the reaction SiBrI2* → SiBrI* + I* on Si-terminated tetragonal MoSi2(112) by harmonic transition-state theory on r2SCAN+rVV10//rev-vdW-DF2 (remark: the same calculation in rev-vdW-DF2 missed its lab check on barriers; the surface itself rearranges) -> log10(kf/s⁻¹) at 200 °C 8.1, log10(kf/s⁻¹) at 300 °C 8.9, log10(kf/s⁻¹) at 400 °C 9.4, log10 of the reverse rate coefficient in s⁻¹ per surface site at 300 °C, for unit coverages of the reacting species 4.3
surface decomposition of CH3CHCH3* to CH3CCH3* + H* on the Al termination of Al3Ti(110) by harmonic transition-state theory on optB88-vdW//rev-vdW-DF2 (remark: the same calculation in rev-vdW-DF2 missed its lab check on barriers) -> log10(kf/s⁻¹) at 200 °C -1.4, log10(kf/s⁻¹) at 300 °C 1.0, log10(kf/s⁻¹) at 400 °C 2.8, log10 of the reverse rate coefficient in s⁻¹ per surface site at 300 °C, for unit coverages of the reacting species 4.4
surface decomposition of CH2CHCH* to CHCHCH* + H* on the Al termination of RuAl(100) by harmonic transition-state theory on RPBE//rev-vdW-DF2 -> log10(kf/s⁻¹) at 200 °C -0.8, log10(kf/s⁻¹) at 300 °C 1.7, log10(kf/s⁻¹) at 400 °C 3.4, log10 of the reverse rate coefficient in s⁻¹ per surface site at 300 °C, for unit coverages of the reacting species 2.1
H-transfer step from adsorbed CH2CHCHCCH2 to the Mo(111) surface, CH2CHCHCCH2* → CH2CCHCCH2* + H* by harmonic transition-state theory on rev-vdW-DF2 (remark: this method missed its lab check on barriers) -> log10(kf/s⁻¹) at 200 °C 9.5, log10(kf/s⁻¹) at 300 °C 10.2, log10(kf/s⁻¹) at 400 °C 10.6, log10 of the reverse rate coefficient in s⁻¹ per surface site at 300 °C, for unit coverages of the reacting species 7.1, log10 of the reactive sticking probability at 300 °C 0.0
surface reaction CH2CHO(ads) + O(ads) → CH2CO(ads) + OH(ads) on Ru(0001) by harmonic transition-state theory on optB88-vdW//rev-vdW-DF2 (remark: the same calculation in rev-vdW-DF2 missed its lab check on barriers) -> log10 of the forward rate constant in site⁻¹ s⁻¹ at 200 °C and unit coverages -0.8, log10 of the forward rate constant in site⁻¹ s⁻¹ at 300 °C and unit coverages 1.7, log10 of the forward rate constant in site⁻¹ s⁻¹ at 400 °C and unit coverages 3.5, log10 of the reverse rate coefficient in s⁻¹ per surface site at 300 °C, for unit coverages of the reacting species 4.8
the reaction TiNI2* + H* → TiNI* + HI* on N/Ti-terminated TiN(100) by harmonic transition-state theory on r2SCAN+rVV10//rev-vdW-DF2 (remark: the same calculation in rev-vdW-DF2 missed its lab check on barriers; only an estimate, as no saddle converged) -> log10 of the forward rate constant in site⁻¹ s⁻¹ at 200 °C and unit coverages -12.2, log10 of the forward rate constant in site⁻¹ s⁻¹ at 300 °C and unit coverages -7.5, log10 of the forward rate constant in site⁻¹ s⁻¹ at 400 °C and unit coverages -4.2
CH2OH(ads) → CH2(ads) + OH(ads) on Si-terminated t-WSi2(112) by harmonic transition-state theory on optB88-vdW//rev-vdW-DF2 (remark: the same calculation in rev-vdW-DF2 missed its lab check on barriers) -> log10(kf/s⁻¹) at 200 °C 3.2, log10(kf/s⁻¹) at 300 °C 4.8, log10(kf/s⁻¹) at 400 °C 5.9
reaction cyclo[C(CH3)(O)CHCHCHCH]* → (MeCp)* + O* on Rh(111) by harmonic transition-state theory on optB88-vdW//rev-vdW-DF2 (remark: the same calculation in rev-vdW-DF2 missed its lab check on barriers) -> log10(kf/s⁻¹) at 200 °C 8.4, log10(kf/s⁻¹) at 300 °C 9.2, log10(kf/s⁻¹) at 400 °C 9.8, log10 of the reverse rate coefficient in s⁻¹ per surface site at 300 °C, for unit coverages of the reacting species 0.6
AlH(CH3)Br(ads) → Al(CH3)Br(ads) + H(ads) on Al-terminated γ-TiAl(110) by harmonic transition-state theory on r2SCAN+rVV10//rev-vdW-DF2 (remark: the same calculation in rev-vdW-DF2 missed its lab check on barriers; the slab's lower magnetic state isn't used) -> log10(kf/s⁻¹) at 200 °C 13.0, log10(kf/s⁻¹) at 300 °C 13.1, log10(kf/s⁻¹) at 400 °C 13.1, log10 of the reverse rate coefficient in s⁻¹ per surface site at 300 °C, for unit coverages of the reacting species 8.2, log10 of the reactive sticking probability at 300 °C 0.0
SiH2I2* decomposition to SiH2I* + I* on the Si termination of C49-TiSi2(021) in the a < c < b cell setting by harmonic transition-state theory on optB88-vdW//rev-vdW-DF2 (remark: the same calculation in rev-vdW-DF2 missed its lab check on barriers; it probably has a faster way to split; the saddle is mainly another motion than the bond's breaking; further bonds break past the saddle) -> log10(kf/s⁻¹) at 200 °C 11.2, log10(kf/s⁻¹) at 300 °C 11.4, log10(kf/s⁻¹) at 400 °C 11.5, log10 of the reverse rate coefficient in s⁻¹ per surface site at 300 °C, for unit coverages of the reacting species -0.9, log10 of the reactive sticking probability at 300 °C -0.7
the reaction HF* + O* → OH* + F* on W(110) by harmonic transition-state theory on RPBE//rev-vdW-DF2 -> log10 of the forward rate constant in site⁻¹ s⁻¹ at 200 °C and unit coverages 10.6, log10 of the forward rate constant in site⁻¹ s⁻¹ at 300 °C and unit coverages 10.8, log10 of the forward rate constant in site⁻¹ s⁻¹ at 400 °C and unit coverages 10.9, log10 of the reverse rate coefficient in s⁻¹ per surface site at 300 °C, for unit coverages of the reacting species 11.0
surface step SiClF2(ads) → SiF2(ads) + Cl(ads) on CsCl-structured RuSi(110) with mixed Ru/Si termination by harmonic transition-state theory on r2SCAN+rVV10//rev-vdW-DF2 (remark: the same calculation in rev-vdW-DF2 missed its lab check on barriers) -> log10(kf/s⁻¹) at 200 °C 4.0, log10(kf/s⁻¹) at 300 °C 5.5, log10(kf/s⁻¹) at 400 °C 6.6, log10 of the reverse rate coefficient in s⁻¹ per surface site at 300 °C, for unit coverages of the reacting species 10.0
CH2CCHC(CH2)O* → CH2CCHCCH2* + O* on the Ni/Si-terminated NiSi(010) surface (lattice parameters b < a < c) by harmonic transition-state theory on optB88-vdW//rev-vdW-DF2 (remark: the same calculation in rev-vdW-DF2 missed its lab check on barriers) -> log10(kf/s⁻¹) at 200 °C 3.0, log10(kf/s⁻¹) at 300 °C 4.8, log10(kf/s⁻¹) at 400 °C 6.0, log10 of the reverse rate coefficient in s⁻¹ per surface site at 300 °C, for unit coverages of the reacting species -4.2
H-transfer step from adsorbed CH3N(CH3)CHO to the Cu(111) surface, CH3N(CH3)CHO* → CH3N(CH3)CO* + H* by harmonic transition-state theory on optB88-vdW//rev-vdW-DF2 (remark: the same calculation in rev-vdW-DF2 missed its lab check on barriers) -> log10(kf/s⁻¹) at 200 °C 1.8, log10(kf/s⁻¹) at 300 °C 3.7, log10(kf/s⁻¹) at 400 °C 5.1, log10 of the reverse rate coefficient in s⁻¹ per surface site at 300 °C, for unit coverages of the reacting species 7.0, log10 of the reactive sticking probability at 300 °C -6.9
Ta(NH3)Cl* → Ta(HCl)(NH2)* on the N-terminated ε-TaN(10-11) surface by harmonic transition-state theory on r2SCAN+rVV10//rev-vdW-DF2 (remark: the same calculation in rev-vdW-DF2 missed its lab check on barriers; only an estimate, as no saddle converged) -> log10(kf/s⁻¹) at 200 °C -4.3, log10(kf/s⁻¹) at 300 °C -1.3, log10(kf/s⁻¹) at 400 °C 0.8, log₁₀ of the backward rate constant kb (s⁻¹) at 300 °C 12.5
Langmuir–Hinshelwood reaction between Al(N(CH3)2)3* and ScCl3* yielding Al(N(CH3)2)3Cl* and ScCl2* on the Al/Sc-terminated Al3Sc(111) slab by harmonic transition-state theory on optB88-vdW//rev-vdW-DF2 (remark: the same calculation in rev-vdW-DF2 missed its lab check on barriers) -> log10 of the forward rate constant in site⁻¹ s⁻¹ at 200 °C and unit coverages -1.6, log10 of the forward rate constant in site⁻¹ s⁻¹ at 300 °C and unit coverages 0.8, log10 of the forward rate constant in site⁻¹ s⁻¹ at 400 °C and unit coverages 2.5, log10 of the reverse rate coefficient in s⁻¹ per surface site at 300 °C, for unit coverages of the reacting species 9.2
elementary step Al(CH3)2Cl2* + * → Al(CH3)2Cl* + Cl* on θ-CuAl2(001) with Al termination by harmonic transition-state theory on r2SCAN+rVV10//rev-vdW-DF2 (remark: the same calculation in rev-vdW-DF2 missed its lab check on barriers) -> log10(kf/s⁻¹) at 200 °C 11.5, log10(kf/s⁻¹) at 300 °C 11.7, log10(kf/s⁻¹) at 400 °C 11.8, log10 of the reverse rate coefficient in s⁻¹ per surface site at 300 °C, for unit coverages of the reacting species 11.6
reaction Ni(tmeda)Cl2* → Ni(tmeda)Cl* + Cl* on Al/Ni-terminated NiAl(110), tmeda: tetramethylethylenediamine by harmonic transition-state theory on RPBE//rev-vdW-DF2 (remark: may be bound too weakly, as this method favours another spin; further bonds break past the saddle) -> log10(kf/s⁻¹) at 200 °C 8.9, log10(kf/s⁻¹) at 300 °C 9.6, log10(kf/s⁻¹) at 400 °C 10.1, log10 of the reverse rate coefficient in s⁻¹ per surface site at 300 °C, for unit coverages of the reacting species 5.2, log10 of the reactive sticking probability at 300 °C -6.8
surface decomposition of MoOCl* to MoO* + Cl* on the Si termination of Mo3Si(110) by harmonic transition-state theory on r2SCAN+rVV10//rev-vdW-DF2 (remark: the same calculation in rev-vdW-DF2 missed its lab check on barriers) -> log10(kf/s⁻¹) at 200 °C 2.0, log10(kf/s⁻¹) at 300 °C 3.8, log10(kf/s⁻¹) at 400 °C 5.1, log10 of the reverse rate coefficient in s⁻¹ per surface site at 300 °C, for unit coverages of the reacting species 10.6
CH2CHCH* decomposition to C2H2* + CH2* on an Si-terminated MnP-type RhSi(011) slab with axes labelled so that b < a < c by harmonic transition-state theory on rev-vdW-DF2 (remark: this method missed its lab check on barriers) -> log10(kf/s⁻¹) at 200 °C -4.1, log10(kf/s⁻¹) at 300 °C -1.1, log10(kf/s⁻¹) at 400 °C 1.0, log10 of the reverse rate coefficient in s⁻¹ per surface site at 300 °C, for unit coverages of the reacting species 4.2
reaction CHC* → C2* + H* on Si-terminated ZrSi2(021) (axes c < a < b) by harmonic transition-state theory on optB88-vdW//rev-vdW-DF2 (remark: the same calculation in rev-vdW-DF2 missed its lab check on barriers) -> log10(kf/s⁻¹) at 200 °C 1.1, log10(kf/s⁻¹) at 300 °C 3.2, log10(kf/s⁻¹) at 400 °C 4.7, log10 of the reverse rate coefficient in s⁻¹ per surface site at 300 °C, for unit coverages of the reacting species 1.6
Mo(NH2)* → Mo(NH)* + H* on the Mo/N-terminated β-Mo2N(001) surface by harmonic transition-state theory on RPBE//rev-vdW-DF2 -> log10(kf/s⁻¹) at 200 °C 1.7, log10(kf/s⁻¹) at 300 °C 3.8, log10(kf/s⁻¹) at 400 °C 5.2
Al(C2H5)3* + IrF6* -> Al(C2H5)3F* + IrF5* on Al/Ir-terminated IrAl (110) by harmonic transition-state theory on RPBE//rev-vdW-DF2 (remark: a bond is so stretched that an adsorbate may be little more than its pieces; the surface itself rearranges; the barrier may be far too high, as the path may not begin at the reactant's lowest pose; only an estimate, as no saddle converged) -> log10 of the forward rate constant in site⁻¹ s⁻¹ at 200 °C and unit coverages 4.9, log10 of the forward rate constant in site⁻¹ s⁻¹ at 300 °C and unit coverages 6.1, log10 of the forward rate constant in site⁻¹ s⁻¹ at 400 °C and unit coverages 6.9
H-transfer step from adsorbed CH3CH(CH)NC(CH3)NCH(CH2)CH3 to the Co(0001) surface, CH3CH(CH)NC(CH3)NCH(CH2)CH3* → CH3CH(CH)NC(CH3)NCH(CH)CH3* + H* by harmonic transition-state theory on rev-vdW-DF2 (remark: this method missed its lab check on barriers) -> log10(kf/s⁻¹) at 200 °C 8.6, log10(kf/s⁻¹) at 300 °C 9.4, log10(kf/s⁻¹) at 400 °C 10.0, log10 of the reverse rate coefficient in s⁻¹ per surface site at 300 °C, for unit coverages of the reacting species 6.3